| formula | system | functional | remark | result |
|---|---|---|---|---|
| bare TiN film surface, (100) orientation | reaction AlMe2(OiPr) → AlMe(OiPr)* + Me* (dissociative adsorption), 1.16 nm² simulation cell | r2SCAN+rVV10 | - | zero-point correction to the adsorption energy before reaction 0.04 eV |
| an O vacancy near the interface of SiO2 on Si(111) | 2.2 Å into the amorphous SiO2 from interface 2, at a site bonded to 2 Si | r2SCAN meta-GGA | one site in one model; the carrier is trapped on other atoms nearby; its rebonding leaves an atom further out short of a bond; the same calculation in HSE06 missed its lab check | effective correlation energy U (charge +1) -0.89 eV |